Simulation summary

At the PBEsol+D3 level, KLi2P [Pmmn] shows an effective mass of electrons of 0.31 m₀.